According to r2SCAN meta-GGA, hcp Zn (space group #194) (non-spin-polarized) has an energy of formation of 0.0 eV/atom.
At the r2SCAN meta-GGA level, La5As4S (space group #87) shows an energy of formation of -2.0 eV/atom.